First-principles data

1. Ba<sub>3</sub>SrO<sub>4</sub> in Pm-3m: HSE06 V/N 20.2 Å3/atom